Calculated properties

compound, symmetry, case, functional, remark, result, expt.
MgZrSi2O7, C2, "neutral H_i defect, 33-atom supercell", r²SCAN, -, net spin magnetisation per cell 1 Bohr magnetons; maximum spin magnetic moment on a single atom 0.661 Bohr magnetons, -
SrCa4S5, C2/m, "(010) surface, 8.1 Å film", HISS, -, calculated band gap E_g 3.65 eV, -
Ir2Si, Pnma, "Au_Si defect, substitution level 1/8", r²SCAN, -, "near-Fermi-level density of states (DOS, window half-width ≈ 0.4 eV) 0.514 states/eV per atom", -
GeSSe, Pmm2, "freestanding sheet, layer count 1", r2SCAN+rVV10, doubtful, electron affinity χ 3.94 eV, -
Sc5Bi, Cmmm, "(010) surface, 20.9 Å film", HSE, doubtful: it includes the strain energy of another functional's geometry, surface formation energy 1.49 J m-2, -
Y3RuIn3Ge2, P-62m, "(10-10) surface, 12.5 Å film", r²SCAN, -, "near-Fermi-level density of states (DOS, window half-width ≈ 0.2 eV) 0.478 states/eV per atom", -
Rb2ZnAsH, P2_1/m, "Al_Zn defect, substitution level 1/6", r²SCAN, -, substitution energy 0.51 eV, -
(100)-oriented Fr5HF4 surface, I4/m, d_slab = 9.7 Å, r2SCAN+D4+SOC, -, calculated lowest direct band-gap energy E_dir 3.205 eV, -
(100)-oriented ScPtIn2 surface, I4/mmm, d_slab = 11.2 Å, HSE, -, "near-Fermi-level density of states (DOS, window half-width ≈ 0.2 eV) 0.412 states/eV per atom", -
HfGeO4, P4/nbm, -, MACE-MPA-0 (machine-learned potential), -, B_0 230 GPa, HfGeO4 (I41/a): bulk modulus = 242 GPa
Na2LiWO3F3, R3, -, r²SCAN, doubtful: the cell and its end members may not have kept one structure, mixing enthalpy with respect to R3 Na3WO3F3 and R3 Li3WO3F3 8.832 meV atom⁻¹, -
(100)-oriented LiCdPSe4 surface, I-4, d_slab = 12.4 Å, HISS+SOC, -, calculated band gap E_g 3.31 eV, -
(11-20)-oriented Y3C2 surface, P-3m1, d_slab = 3.6 Å, SG4, -, electron work function 1.99 eV, -
Co3Ni4Al7, P4mm, "Fe_Al defect (site 1 of 7), dopant: Fe, 14.3%", v2-sregTM, "doubtful: the cells may be in different spin or electronic states, so their differences needn't come from the stated change", "near-Fermi-level density of states (DOS, window half-width ≈ 0.4 eV) 0.583 states/eV per atom; net spin magnetisation per cell 4.598 Bohr magnetons", -
PdPtSb2, P-3m1, -, r2SCAN+SOC, -, "near-Fermi-level density of states (DOS, window half-width ≈ 0.4 eV) 0.472 states/eV per atom", -
HfRhGe, P31m, -, EV93, -, "near-Fermi-level density of states (DOS, window half-width ≈ 0.4 eV) 0.569 states/eV per atom", -
(101)-oriented PtAl4Ge surface, P4/mmm, d_slab = 6.9 Å, HSE, doubtful: it includes the strain energy of another functional's geometry, surface formation energy 0.95 J m-2, -
Ir3RhIn4, I4/mmm, "neutral N_i defect, 32-atom supercell, referenced to the pure elements", r2SCAN+SOC, doubtful: it includes the strain energy of another functional's geometry, formation energy E_f 3.24 eV, -
(100)-oriented SrMg2In6 surface, Immm, d_slab = 4.4 Å, GGA-PBEsol, -, calculated band gap E_g 0.00 eV, -
Li3PSO3, Cm, -, r²SCAN, doubtful: the cell and its end members may not have kept one structure, mixing enthalpy with respect to I-42m Li3PO4 and I-42m Li3PS4 65.85 meV atom⁻¹, -
TaSnPtS6, Cm, -, DFT-LDA, -, "near-Fermi-level density of states (DOS, window half-width ≈ 0.2 eV) 0.404 states/eV per atom", -
(10-10)-oriented argentous fluoride surface, P6_3/mmc, d_slab = 5.3 Å, r2SCAN+SOC, doubtful: this method may have relaxed the cell to another structure than the given one, surface formation energy 0.41 J m-2, -
Y4IrAg3, P4/mmm, "(110) surface, 12.4 Å film", PET-OMat-S (machine-learned potential), -, surface formation energy 0.85 J m-2, -
Sc2Ag2HfZrS8, C2/m, -, HSE, -, ρ 4.476 g/cm^3; average nearest-neighbor distance 2.528 angstrom; a 13.11 angstrom; unit cell dimension b 7.608 angstrom; lattice parameter c 7.556 angstrom; conventional unit cell angle β 125.0 deg, -
(110)-oriented Pd8Si2S surface, C2/m, d_slab = 11.5 Å, HSE, -, calculated band gap E_g 0.00 eV, -
RhNi3Se8, P-3m1, "neutral Vac_Se defect (next to 2 Ni and 1 Rh), 36-atom supercell, referenced to the pure elements", HSE06+D3(BJ), doubtful: it includes the strain energy of another functional's geometry, formation energy E_f 1.80 eV, -
γ-Ag9In4, -, "neutral Ag_In defect (9-fold site), 52-atom supercell", r²SCAN, -, "near-Fermi-level density of states (DOS, window half-width ≈ 0.4 eV) 0.205 states/eV per atom", -
K3Ag3As2, R-3m, -, r²SCAN, -, hole eff. mass (directional harmonic avg.) 0.580 mₑ; polycrystalline shear modulus in the Voigt-Reuss-Hill approximation 12.09 GPa; VRH Young's modulus 31.50 GPa; c11 45.90 GPa; c12 13.71 GPa; c13 17.95 GPa, -
Hf2Zr2S5Se3, P3m1, "neutral Li_i defect, 36-atom supercell", rVV10, doubtful, net spin magnetisation per cell 0.147 Bohr magnetons; maximum spin magnetic moment on a single atom 0.021 Bohr magnetons, -
YZr5Zn6, Immm, "neutral Zn_Zr defect (site 2 of 3), 24-atom supercell", r²SCAN, -, "near-Fermi-level density of states (DOS, window half-width ≈ 0.4 eV) 0.601 states/eV per atom", -
NbPtS2Se2, Pm, "freestanding sheet, layer count 1", GGA-PBEsol, doubtful: it includes the strain energy of another functional's geometry, formation energy per atom -0.57 eV/atom, -
AgC2N2H4S, P-1, "Zn substituting for Ag, 1 in 6", r²SCAN, -, net spin magnetisation per cell 1 Bohr magnetons; maximum spin magnetic moment on a single atom 0.066 Bohr magnetons, -